{"compound": "the gas-phase ion-pair formation e⁻ + MoMe → Mo⁺ + CH3⁻ + e⁻", "method": "ωB97M-V//ωB97X-D3(BJ)", "remark": "not checked against measurements", "thermodynamic threshold (T = 0 K) [eV]": 8.93}
{"compound": "gas-phase dissociative ionization e⁻ + GeMe2Br → GeMe2⁺ + Br + 2 e⁻", "method": "B2GP-PLYP-D3(BJ)//ωB97X-D3(BJ)", "remark": "not checked against measurements", "thermodynamic threshold (T = 0 K) [eV]": 10.40}
{"compound": "H⁻ + SiHBr2⁺ ion-pair channel of gas-phase SiH2Br2 under electron impact", "method": "PBE0-D3(BJ)//ωB97X-D3(BJ)", "remark": "not checked against measurements", "thermodynamic threshold (T = 0 K) [eV]": 10.72}
{"compound": "reaction Ru(C4H6)(CO)3(g) + e⁻ → Ru(C4H6)(CO)2⁻(g) + CO(g)", "system": "ligand: butadiene", "method": "r2SCAN-D4//ωB97X-D3(BJ)", "remark": "not checked against measurements", "thermodynamic threshold (T = 0 K) [eV]": 0.45}